Simulation summary

| Crystal | Symmetry | Method | Bulk modulus [GPa] |
|---|---|---|---|
| Ag5F12In2 | No. 12 | r2SCAN meta-GGA | 39 |
| AuBaGe2 | No. 63 | r2SCAN meta-GGA | 52 |
| Cu5Zr3 | No. 123 | r2SCAN meta-GGA | 134 |
| FeMn2O24P6Ti3 | No. 146 | r2SCAN+U | 128 |